La6Sb3TeSe2 [C2/m] by r2SCAN+rVV10 → elastic constant (C46) -10.6 GPa
As1 Ni2 Te1 [P-6m2] by r2SCAN (remark: metallic, and in good metals electrons carry most of the heat) → bulk over shear modulus 3.13, longitudinal sound speed 4.63 km/s, transverse sound speed 2.19 km/s, mean sound speed 2.47 km/s, Debye temperature 290 K, minimum lattice thermal conductivity 0.78 W/(m K)
Cs2 Rb1 Se4 U1 [P2/m] by r2SCAN+rVV10 → energy above hull 31 meV/atom, cohesive energy 3.86 eV/atom, density 5.12 g/cm³, formation energy with spin-orbit coupling -1.467 eV/atom
Br3 Sb1 Sr2 Yb1 [P4/mmm], Sb-121 Moessbauer spectrometry by r2SCAN+rVV10 → isomer shift against InSb (Sb) 1.71 mm/s, quadrupole coupling (Sb) -2.05 mm/s, field gradient Vzz (Sb) 4.67 ×10²¹ V/m², field gradient's asymmetry (Sb) 0.00
SrIn2 [P63/mmc] by r2SCAN → volume 29.8 Å³ per atom
Br10 La6 Ru1 [P-1] by r2SCAN+rVV10 → nearest neighbours (La–Ru) 2.58 Å, nearest neighbours (La–Br) 2.97 Å
Ge2 S1 Sc6 Se3 [C2/m] by r2SCAN → nearest neighbours (Sc–Ge) 2.64 Å, nearest neighbours (Sc–S) 2.66 Å, nearest neighbours (Sc–Se) 2.76 Å
Ba2 Ni1 O6 Ru1 [P6_3/mmc] by r2SCAN+U → electrons per atom (filled shells, Ba 5p) 5.9, band centre from the Fermi level (filled shells, Ba 5p) -10.75 eV, electrons per atom (filled shells, Ni 3d) 8.1, band centre from the Fermi level (filled shells, Ni 3d) -3.62 eV, electrons per atom (filled shells, Ru 4d) 5.6, band centre from the Fermi level (filled shells, Ru 4d) -4.33 eV